| formula | system | theory | remark | core-level In 3d binding-energy shift (relative to its element's mean in the defect-free film) [eV] |
|---|---|---|---|---|
| low-density amorphous structure of InGaZnO4 at 5.24 grams per cubic centimetre | In atom (with a share of the trapped electrons; neighbours O at 2.10, 2.19, 2.34 and 2.63 Å; nearest metal Zn at 2.86 Å; 2.0 Å from the defect) at an O vacancy holding one H (charge -1; as H on metal; the missing O was bonded to 1 In, 2 Ga and 1 Zn; nearest metals Zn at 1.6 Å, In at 2.0 Å, Ga at 2.3 Å, In at 3.2 Å and Ga at 3.4 Å) | LAK ΔSCF on r2SCAN geometries | not checked against measurements; a learned potential made the glass; it may ionize in a larger cell; metals trap two of the electrons, and in HSE06 such forms are almost never as stable as charge +1; without the cell's charged background, about 0.2 eV higher per unit of positive charge | -0.89 |